First-principles data

amorphous phase of In-Ga-Zn-O with 4:2:3 cation stoichiometry, O atom (bonded to 2 In and 2 Zn; 3.18 Å from the defect) at an O vacancy holding one H (charge -1; as H on metal; the missing O was bonded to 1 In, 1 Ga and 2 Zn; nearest metals Ga at 1.7 Å, Zn at 1.9 Å, Zn at 1.9 Å, In at 2.6 Å and Ga at 3.2 Å)
functional: LAK on r2SCAN geometries
remark: such values missed their lab check; a learned potential made the glass; metals trap two of the electrons, and in HSE06 such forms are almost never as stable as charge +1
electric quadrupole coupling constant C_Q of the O-17 nucleus: 2.33 MHz

amorphous gallium-zinc oxide (5:1 Ga:Zn), O atom (bonded to 2 Ga and 1 Zn; 3.58 Å from the defect) at interstitial H (charge -1; as a hydroxyl; nearest metals Ga at 2.3 Å, Ga at 2.5 Å, Ga at 2.6 Å, Zn at 2.7 Å and Ga at 2.9 Å)
functional: r2SCAN
remark: such values missed their lab check; a learned potential made the glass; metals trap two of the electrons; the sign means little, as η is near 1
electric quadrupole coupling constant C_Q of the O-17 nucleus: 4.32 MHz
quadrupolar asymmetry: 0.92